Computed values

[PBE0] monoclinic Li4 Mn3 Nb3 O16 Te2 (Cm, monoclinic), neutral V_Li (site 2 of 4), supercell of 28 atoms (remark: not the ground state): computed maximum bandgap in the neighbourhood of the Fermi energy = 2.769 eV, computed E_LUMO − E_HOMO = 2.769 eV, net spin magnetisation per cell = 15 μ_B, maximum site-projected spin moment = 4.193 μ_B
[rVV10] trigonal zirconium tin sulfide (ZrSnS4) (P-3m1, trigonal), Ti_Zr, 1 out of 4: computed maximum bandgap in the neighbourhood of the Fermi energy = 0.521 eV, computed E_LUMO − E_HOMO = 0.521 eV